DFT results

Task: estimate the DD-RSH-CAM result for a bismuth-on-scandium substitution in ordered Sc₀.₁₂₅Al₀.₈₇₅N in Cm, No. 8 (ordered phase of the alloy).
Answer: nearest-neighbour Bi–N distance, charge state -1 2.20 Å, off-center distance of the Bi dopant, charge state -1 0.31 Å, nearest-neighbour Bi–N distance, charge state -2 2.22 Å and off-center distance of the Bi dopant, charge state -2 0.44 Å

Task: estimate the hybrid DFT (HSE06) result for a bismuth-on-boron substitution in c-BN.
Answer: nearest-neighbour Bi–N distance, charge state +2 1.91 Å, off-center distance of the Bi dopant, charge state +2 0.01 Å, nearest-neighbour Bi–N distance, charge state +1 1.97 Å, off-center distance of the Bi dopant, charge state +1 0.00 Å, nearest-neighbour Bi–N distance, charge state 0 2.02 Å and off-center distance of the Bi dopant, charge state 0 0.02 Å